## amorphous HfO2 surface with an OH density of 6.7 nm⁻², Hf(NO3)4 adsorbed on a full inhibitor layer of acetic acid (bound by AcOH + OH* → C2H3O2* + H2O; 6.7 per nm²), 1.19 nm² surface unit cell
transition-state theory on r2SCAN+rVV10 results
remark: not checked against measurements; one patch of a glass that a learned potential made; with estimated vibrations
Arrhenius activation energy of molecular desorption (250 °C): 1.64 eV
log10 of the prefactor of molecular desorption in s⁻¹ (250 °C): 19.8
log10 of the rate constant of molecular desorption in s⁻¹ (150 °C): 0.3
log10 of the rate constant of molecular desorption in s⁻¹ (250 °C): 4.0
log10 of the rate constant of molecular desorption in s⁻¹ (350 °C): 6.6